{"compound": "ZnIn2TeSe3", "space_group": "P1, No. 1", "system": "Sn_In center, 1a (0.26, 0.77, 0.51)", "method": "r2SCAN+rVV10 with HSE06 band edges", "unpaired electrons (charge +1)": 0.00, "unpaired electrons (charge 0)": 1, "unpaired electrons (charge -1)": 0.00}
{"compound": "Sc3AgZn2", "space_group": "P4/mmm, No. 123", "system": "(100)-oriented surface, outermost layer AgZn2, subsurface 3 Sc", "method": "r2SCAN meta-GGA", "work function [eV]": 4.17}
{"compound": "HgCd3Te4", "space_group": "P-43m, No. 215", "system": "cadmium diffusion via vacancies, ion charge: 2, path: the easiest", "method": "HSE06 on a learned potential's paths", "migration barrier [eV]": 1.14}
{"compound": "Zr2Pd2Au", "space_group": "Cmcm", "system": "(110) surface, ending in Pd over Zr", "method": "r2SCAN meta-GGA", "work function [eV]": 3.59}